First-principles data

Compound	Symmetry	System	Functional	Result
Be3ZnO4	I-42m	(100) surface, 4.0 Å film	HSE06	mean nearest-neighbour distance 1.539 Å
CdNaSbS3(110) surface	C2/c, no. 15	8.5 Å thick film	HSE06	mean nearest-neighbour distance 2.510 Å; film thickness t from the outermost nuclear positions 7.737 Å; shortest nearest-neighbor distance 2.365 Å
HfGe2BiO8(100) surface	I-4m2, no. 119	6.8 Å thick film	r2SCAN	mean nearest-neighbour distance 1.824 Å; film thickness t from the outermost nuclear positions 5.943 Å; shortest nearest-neighbor distance 1.729 Å
Ag2MgSiTe4(100) surface	I-42m, no. 121	12.6 Å thick film	HSE06	mean nearest-neighbour distance 2.591 Å; film thickness t from the outermost nuclear positions 12.78 Å; shortest nearest-neighbor distance 2.440 Å
trirutile NiSb2O6(100) surface	-	7.0 Å thick film	HSE06	mean nearest-neighbour distance 1.940 Å; film thickness t from the outermost nuclear positions 6.797 Å; shortest nearest-neighbor distance 1.858 Å
Fe2Ru2V3	-	slab cut parallel to the (0001) plane, around 12 Å in thickness, indices relative to the ordered structure's axes, outermost Fe exchanged for Ni	PBEsol	mean nearest-neighbour distance 2.352 Å; out-of-plane distance between the outermost atoms 10.22 Å; substituent–host NN distance in the slab 2.249 Å
In2Cu2MgS5(010) surface	Cm, no. 8	5.9 Å thick film	r2SCAN	mean nearest-neighbour distance 2.309 Å; film thickness t from the outermost nuclear positions 4.254 Å; shortest nearest-neighbor distance 2.203 Å
Zn2Cd3SeTe4(100) surface	Imm2, no. 44	8.8 Å thick film	HSE06	mean nearest-neighbour distance 2.641 Å; film thickness t from the outermost nuclear positions 7.853 Å; shortest nearest-neighbor distance 2.419 Å
GaNiZr4(101) surface	P4/mcc, no. 124	6.1 Å thick film	r2SCAN	mean nearest-neighbour distance 2.658 Å; film thickness t from the outermost nuclear positions 4.707 Å; shortest nearest-neighbor distance 2.521 Å
NiIrCaP2(100) surface	I-4m2, no. 119	3.9 Å thick film	r2SCAN	mean nearest-neighbour distance 2.303 Å; film thickness t from the outermost nuclear positions 2.603 Å; shortest nearest-neighbor distance 2.188 Å
Y4N3(11-20) surface	R-3m, no. 166	8.6 Å thick film	r2SCAN	mean nearest-neighbour distance 2.265 Å; film thickness t from the outermost nuclear positions 7.287 Å; shortest nearest-neighbor distance 2.115 Å
Rh2MgCa2(100) surface	P4/mbm, no. 127	6.9 Å thick film	r2SCAN	mean nearest-neighbour distance 2.688 Å; film thickness t from the outermost nuclear positions 6.083 Å; shortest nearest-neighbor distance 2.510 Å